Simulation summary

Crystal; Case; Method; Remark; TS energy vs. gas-phase reactant [eV]
reaction Mo(PhEt)2* → Mo(cyclo[C(CHCH3)CHCHCHCHCH])(PhEt)* + H* on Mo(110) precovered with 1.1 PhEt per nm²; 1.75 nm² cell, PhEt: ethylbenzene; rev-vdW-DF2; "this method missed its lab check on clean surfaces' barriers; any barrier to entering the layer is left out"; -1.57
the reaction Ru(PhEt)(chd)* → Ru(cyclo[CH2CHCHCHCHCH])(PhEt)* + H* on Ru(0001) precovered with 1.3 PhEt per nm²; 1.59 nm² cell, PhEt: ethylbenzene, chd: 1,3-cyclohexadiene; rev-vdW-DF2; "this method missed its lab check on clean surfaces' barriers; any barrier to entering the layer is left out"; -0.54